Simulation summary

According to r²SCAN, SrTi2Ta4N10 (space group Cm) has an atomic volume of 12 A^3/atom.
At the r²SCAN level, BaSb2O4 (space group C2/m) shows an atomic volume of 22 A^3/atom.